S1 Te1 W1 [R3m]
functional: PBEsol on HSE06 bands + spin-orbit coupling
electron mobility at 300 K (mean over directions): 327.6 cm²/(V s)
electron mobility at 300 K (in the basal plane): 351.6 cm²/(V s)
electron mobility at 300 K (along c): 279.7 cm²/(V s)
electron mobility at 300 K (in the strained plane, on average): 351.6 cm²/(V s)
electron mobility at 300 K (normal to the strained plane): 279.7 cm²/(V s)
hole mobility at 300 K (mean over directions): 167.9 cm²/(V s)

Br1 I2 In1 Sn1 [Cm]
functional: PET-MAD-S 1.6 (machine-learned potential)
bulk modulus: 9 GPa